{"compound": "hexagonal ZrTa2", "space_group": "P63/mmc", "system": "tantalum-site tungsten (W_Ta) (6-fold site), site fraction 1/24", "method": "r2SCAN", "substitutional energy [eV]": -0.3}
{"compound": "Ba2BiTaO6", "space_group": "R-3", "system": "C substituting for O, 1 in 18", "method": "r2SCAN", "substitutional energy [eV]": 7.8}
{"compound": "monoclinic V5S8", "space_group": "C2/m", "system": "vanadium-site gold (Au_V) (site 1 of 3), site fraction 1/10", "method": "PBEsol", "substitutional energy [eV]": 3.2}
{"compound": "monoclinic Ti3Zn2Ga", "space_group": "C2/m", "system": "gallium-site silicon (Si_Ga), site fraction 1/6", "method": "LDA", "remark": "doubtful: it includes the strain energy of another functional's geometry", "substitutional energy [eV]": -0.3}
{"compound": "BaTiO3", "space_group": "Amm2", "system": "Mg substituting for Ti, 1 in 8", "method": "PBEsol", "substitutional energy [eV]": 5.8}
{"compound": "tetragonal LaNiO2", "space_group": "P4/mmm", "system": "lanthanum-site barium (Ba_La), site fraction 1/8", "method": "PBEsol", "substitutional energy [eV]": 1.3}
{"compound": "Sc2Pt5Ge", "space_group": "Pbam", "system": "Hf substituting for Sc, 1 in 8", "method": "PBEsol", "substitutional energy [eV]": 0.6}
{"compound": "Ti2Sn3Se10", "space_group": "P-1", "system": "Al substituting for Sn (site 2 of 2), 1 in 6", "method": "r2SCAN+D3(BJ)", "substitutional energy [eV]": -0.9}
{"compound": "monoclinic Li2ZnSnSe4", "space_group": "Pc", "system": "selenium-site tellurium (Te_Se) (site 2 of 4), site fraction 1/16", "method": "SevenNet-l3i5 (machine-learned potential)", "substitutional energy [eV]": 0.6}
{"compound": "tetragonal Mg12RhIn3", "space_group": "P4/mmm", "system": "indium-site thallium (Tl_In) (site 2 of 2), site fraction 1/6", "method": "LDA", "remark": "doubtful: it includes the strain energy of another functional's geometry", "substitutional energy [eV]": 0.0}
{"compound": "rhombohedral InAlPSb", "space_group": "R3m", "system": "indium-site magnesium (Mg_In) (next to 4 Sb), site fraction 1/8", "method": "HSE06", "remark": "doubtful: it includes the strain energy of another functional's geometry", "substitutional energy [eV]": -0.4}
{"compound": "RbSb", "space_group": "P21/c", "system": "Bi substituting for Sb (8-fold site), 1 in 16", "method": "MS-PBEl", "remark": "doubtful: it includes the strain energy of another functional's geometry", "substitutional energy [eV]": 0.2}
{"compound": "triclinic MgZr5In6", "space_group": "P-1", "system": "zirconium-site scandium (Sc_Zr) (next to 8 In, 1 Mg and 3 Zr), site fraction 1/10", "method": "r2SCAN", "substitutional energy [eV]": -0.2}
{"compound": "tetragonal Mo10Si5P", "space_group": "I422", "system": "silicon-site antimony (Sb_Si) (next to 8 Mo and 2 P), site fraction 1/15", "method": "PET-MAD-S 1.6 (machine-learned potential)", "substitutional energy [eV]": 3.1}
{"compound": "triclinic Sc2Te3", "space_group": "P-1", "system": "scandium-site yttrium (Y_Sc) (site 2 of 5), site fraction 1/16", "method": "PET-OMAD-S (machine-learned potential)", "substitutional energy [eV]": -0.3}
{"compound": "tetragonal TiWPt2Si4", "space_group": "P4/mmm", "system": "titanium-site niobium (Nb_Ti), site fraction 1/4", "method": "HSE06", "substitutional energy [eV]": 0.2}
{"compound": "BaMg2Ge2", "space_group": "I4/mmm", "system": "Li substituting for Mg, 1 in 10", "method": "optB88-vdW", "substitutional energy [eV]": -0.2}
{"compound": "AgZn2MnS4", "space_group": "I-42m", "system": "In substituting for Zn, 1 in 8", "method": "MACE-MPA-0 (machine-learned potential)", "substitutional energy [eV]": -0.1}
{"compound": "wurtz-stannite MgCu2SiS4", "system": "copper-site chromium (Cr_Cu), site fraction 1/8", "method": "r2SCAN+rVV10", "remark": "doubtful: it includes the strain energy of another functional's geometry", "substitutional energy [eV]": 0.4}
{"compound": "SrNiCuSi", "space_group": "P-6m2", "system": "Ag substituting for Cu, 1 in 8", "method": "PBEsol", "substitutional energy [eV]": 0.5}
{"compound": "tetragonal K2TeBr4I2", "space_group": "I4/m", "system": "tellurium-site bismuth (Bi_Te), site fraction 1/4", "method": "r2SCAN", "substitutional energy [eV]": -0.6}
{"compound": "WC-type NbN", "space_group": "P-6m2", "system": "niobium-site lanthanum (La_Nb), site fraction 1/18", "method": "vdW-DF3-opt1", "remark": "doubtful: it includes the strain energy of another functional's geometry", "substitutional energy [eV]": 3.7}
{"compound": "tetragonal Ti2FePt", "space_group": "P4/mmm", "system": "titanium-site zirconium (Zr_Ti), site fraction 1/16", "method": "PBEsol", "substitutional energy [eV]": 0.4}
{"compound": "2H-TaS2", "system": "tantalum-site zirconium (Zr_Ta), site fraction 1/8", "method": "r2SCAN+D3(BJ)", "substitutional energy [eV]": -0.8}
{"compound": "hexagonal Hf4GeC2Bi", "space_group": "P-6m2", "system": "germanium-site antimony (Sb_Ge), site fraction 1/4", "method": "PET-MAD-S 1.6 (machine-learned potential)", "substitutional energy [eV]": 0.1}
{"compound": "tetragonal Hf2Co6B", "space_group": "P4/mmm", "system": "hafnium-site zirconium (Zr_Hf), site fraction 1/8", "method": "PBEsol", "substitutional energy [eV]": 0.2}
{"compound": "rhombohedral SnS2", "space_group": "R-3m", "system": "tin-site calcium (Ca_Sn) (site 2 of 2), site fraction 1/12", "method": "r2SCAN+D3(BJ)", "remark": "doubtful: the cell, or its vacuum, may be too small for this result", "substitutional energy [eV]": -0.1}
{"compound": "orthorhombic KBa4Bi3O", "space_group": "Fmmm", "system": "barium-site europium (Eu_Ba), site fraction 1/16", "method": "PBEsol", "substitutional energy [eV]": 0.1}
{"compound": "monoclinic Ta2PdS6", "space_group": "C2/m", "system": "sulfur-site silicon (Si_S) (site 3 of 3), site fraction 1/18", "method": "r2SCAN-L", "remark": "doubtful: it includes the strain energy of another functional's geometry", "substitutional energy [eV]": 2.7}
{"compound": "zeta′-Au5Sn", "system": "gold-site tantalum (Ta_Au) (next to 10 Au and 2 Sn), site fraction 1/20", "method": "SevenNet-l3i5 (machine-learned potential)", "remark": "doubtful: it relaxed to a cell whose proportions differ from the given one's by over 8%", "substitutional energy [eV]": 0.5}
{"compound": "WRh3", "space_group": "P63/mmc", "system": "Cd substituting for Rh, 1 in 18", "method": "TM", "remark": "doubtful: it includes the strain energy of another functional's geometry", "substitutional energy [eV]": 1.6}
{"compound": "cubic Ba2MgPtO6", "space_group": "Fm-3m", "system": "magnesium-site zinc (Zn_Mg), site fraction 1/4", "method": "PBEsol", "substitutional energy [eV]": 3.1}